Compound, Space group, System, Method, Remark, Result
monoclinic HfO₂, -, "native oxygen interstitial adjacent to a substitutional tin impurity at the hafnium site (Oᵢ–Sn_Hf), C1-symmetric defect with net charge +2", RPBE at r²SCAN's lattice, -, bond length O-O (the shortest at the defect) 1.456 Å
OH-terminated m-ZrO₂(-111) (4.5 bridging OH nm⁻²), -, "surface O atom (bonded to O and 3 Zr; 2.7 Å below the adsorbate-free surface's top heavy atom) beside reacted XeF2 (split into Xe (with no bond to the surface) and 2 × F (on Zr)), surface coverage 0.75 nm⁻²", r²SCAN+rVV10, other products may be lower, bond length O-O 1.46 Å; shortest bond length O-Zr 2.26 Å; longest bond length O-Zr 2.36 Å
GaInO₄Zn, P2/m, "native oxygen interstitial adjacent to a substitutional tin impurity at the indium site (Oᵢ–Sn_In), Ga/Zn row ordering, q = +1, point group C1", RPBE at r²SCAN's lattice, the structure may be metastable in r2SCAN, bond length O-O (at the defect) 1.451 Å
amorphous SiO2 with 4.1 Si-CH3 per nm², -, "O atom (in O2; bonded to O, and to Si of the surface) of reacted O3 (split into CH3O (with CH3 from the slab, with no bond to the surface) and O2 (on C and Si)), coverage 0.69 per nm²", r²SCAN+rVV10, "one small patch, and a learned potential made the glass; other products may be lower", bond length O-O 1.48 Å; bond length O-Si (to the surface) 1.66 Å; height above the adsorbate-free surface's top heavy atom -0.4 Å